First-principles data

DD-RSH-CAM predicts that monoclinic CsH$_{5}$KN (space group Cm, monoclinic) has a calculated electronic band gap of 5.85 eV. OFR2 predicts that A15 PdV$_{3}$ (remark: doubtful) has a density of states within about 0.2 eV of the Fermi energy of 1.572 states/eV per atom. r2SCAN meta-GGA predicts that tetragonal GaMnSc (space group P4/nmm, tetragonal) has a net magnetic moment μ of 1.13 μB per atom. r2SCAN meta-GGA gives cubic FeNi (space group Pm-3m, cubic) a net magnetic moment μ of 1.91 μB per atom. Experiment gives Fe0.5Ni0.5 (alloy, Fm-3m) a saturation moment per atom of 1.56 μB (single crystal, 300 K, disordered, volume magnetization).